First-principles data

Crystal; System; Functional; Remark; Q_Bader of Cl (ground state) [e]; Bader atomic charge q(Cl) in the core-hole final state, hole charge counted [e]; Adsorbate Bader electron gain in the core-hole state (overstates charge transfer); CLS_max − CLS_min for Cl 2p3/2 over like atoms (initial state) [eV]
F/a-Al2O3 at 7.2 F atoms nm⁻²; "Cl atom (bonded to Si; one of 2 alike) of intact adsorbed SiHCl3, θ = 0.90 nm⁻²"; r2SCAN on r2SCAN+rVV10 geometries; "one small patch, and a learned potential made the glass; the surface is metastable, as it has a lower form; at best metastable, as a reacted form is lower"; -0.71; 0.04; 0.06; 0.06